Simulation summary

Formula	System	Method	Remark	Length of the new Mo-H bond in the product [Å]
hydroxylated monoclinic ZrO2(-111), with 4.5 bridging OH per nm², carrying the product of O-H* + Mo(NtBu)2(NMe2)2 → O-Mo(NtBu)2(NMe2)* + HNMe2	reaction Mo(NtBu)2(NMe2)* + H2 → MoH(NtBu)2* + HNMe2, slab cell with a surface area of 1.33 nm²	r²SCAN+rVV10	-	1.74
AlN(0001) with θ(NH2) = 0.75 and θ(NH3) = 0.25 on top-layer Al, holding the chemisorbed fragment from N-H* + MoOF4 → N-MoOF3* + HF	reaction MoOF3* + H2 → MoHOF2* + HF, slab cell with a surface area of 1.00 nm²	r²SCAN+rVV10	the polar slab has an unscreened field; the precursor's own reaction is doubtful; the reference surface relaxed to a lower form	1.76